| crystal | system | functional | remark | ¹⁷O quadrupolar coupling constant C_Q [MHz] |
|---|---|---|---|---|
| low-density amorphous structure of InGaZnO4 at 5.24 grams per cubic centimetre | O atom (bonded to 1 In and 2 Ga; 2.61 Å from the defect) at an O vacancy holding one H (charge -1; as H on metal; the missing O was bonded to 1 In, 2 Ga and 1 Zn; nearest metals Zn at 1.6 Å, In at 2.0 Å, Ga at 2.3 Å, In at 3.2 Å and Ga at 3.4 Å) | LAK on r²SCAN geometries | such values missed their lab check; a learned potential made the glass; it may ionize in a larger cell; metals trap two of the electrons, and in HSE06 such forms are almost never as stable as charge +1; the sign means little, as η is near 1 | -4.30 |